Simulation summary

We ran r2SCAN+rVV10 on a CuSe2 (101) [Pnnm]/CoSi2 (110) [Fm-3m] junction, coincidence cell 3 and found that its separation work is 1.67 J/m2, its closest atomic contact across the interface is 2.28 Å and its Φ(CuSe2) − Φ(CoSi2) is 0.266 eV.
When a LiNbO2 (0001) [P6_3/mmc]/RuSb2 (010) [Pnnm] junction is calculated with r2SCAN+rVV10, the separation work is 0.709 J/m2, the closest atomic contact across the interface is 2.78 Å and the interfacial dipole shift is -3.13 eV.
When a HfW2 (100) [Fd-3m]/AlGa3N4 (010) [Cm] [wurtzite (11-20)] junction is calculated with r2SCAN+rVV10 (remark: this method failed a lab check: work of separation), the separation work is 3.63 J/m2.
When a Co2MnSn (110) [Fm-3m]/Sc2Te3 (001) [Fddd] junction is calculated with r2SCAN+rVV10, the closest atomic contact across the interface is 2.53 Å and the interfacial dipole shift is 0.0780 eV.
We ran r2SCAN+rVV10 on a CsF (100) [Fm-3m]/Ge (110) [Fd-3m] junction, coincidence cell 3 and found that its separation work is 0.187 J/m2, its closest atomic contact across the interface is 3.36 Å and its interfacial dipole shift is -0.301 eV.
We ran r2SCAN+rVV10 on I4/mmm Ba2ZrO4(001) on F-43m InAs(110), fit 3 and found that its separation work is 0.459 J/m2, its closest atomic contact across the interface is 2.09 Å and its interfacial dipole shift is -1.58 eV.
We ran r2SCAN+rVV10 on a V2AlC (0001) [P6_3/mmc]/YP (100) [Fm-3m] junction and found that its separation work is 2.90 J/m2, its closest atomic contact across the interface is 2.35 Å and its Φ(V2AlC) − Φ(YP) is 0.922 eV.
When Ru-doped Cu at 650 K is calculated with DFT (r2SCAN), the ΔG_seg at grain boundaries is -0.176 eV, the ΔE_seg (deepest site) is -0.251 eV and the excess volume per solute atom is 3.06 Å³.
When Fd-3m MgAl2O4(110) on Fm-3m Li2Te(110) is calculated with r2SCAN+rVV10 with HSE06 band edges, the valence band step from Li2Te to MgAl2O4 is -2.52 eV and the conduction band step from Li2Te to MgAl2O4 is 1.83 eV.
We ran r2SCAN+rVV10 with HSE06 band edges on Pn-3m Cu2O(110) on I-42d CuAlTe2(110) and found that its valence band step from CuAlTe2 to Cu2O is -0.280 eV and its conduction band step from CuAlTe2 to Cu2O is -0.438 eV.
We ran r2SCAN+rVV10 on a Sr2Nb5O9 (001) [P4/mmm]/GaAs (100) [F-43m] junction, coincidence cell 2 and found that its closest atomic contact across the interface is 2.01 Å and its interfacial dipole shift is -1.85 eV.
When Al2O3 (11−20) (corundum type) with an Al (001) overlayer is calculated with r2SCAN+rVV10, the equilibrium interface separation d_eq is 1.67 Å.